Crystal  Symmetry  Theory  Long-wavelength refractive index n_∞ averaged over polarisation directions
Ca2PCl  R-3m  DFT (PBEsol)  2.397